| Compound | Case | Theory | Remark | Quadrupole coupling constant eQV_zz/h for titanium-47 [MHz] |
|---|---|---|---|---|
| anatase (TiO2) | Ni dopant on a Ti site, charge -1, spin 1/2, about D2d symmetry, nucleus: Ti with 6 O at 1.93 to 2.03 Å, 2.99 Å from the atom with the most spin, mean of 4 alike | r²SCAN on HSE06 geometries | not checked against measurements | -4.53 |